Calculated properties

TiS (P-6m2), pressurized to 8 GPa by vdW-DF3-opt2 → density of states within about 0.2 eV of the Fermi level 0.172 states/eV per atom, mean Fermi velocity 2.267 10⁵ m/s
VTiSi4 (F222), +3% biaxial strain in the (001) plane by HSE06 → density of states within about 0.2 eV of the Fermi level 0.223 states/eV per atom
Y3O (P6_322) by PBEsol → density of states within about 0.2 eV of the Fermi level 1.260 states/eV per atom, shear modulus (Hill average) 39.35 GPa, Young's modulus (Hill average) 99.37 GPa, elastic constant C11 121.0 GPa, elastic constant C12 47.40 GPa, elastic constant C13 40.47 GPa
Ta2Co3Al3 (P4mm) by PBEsol → density of states within about 0.2 eV of the Fermi level 0.672 states/eV per atom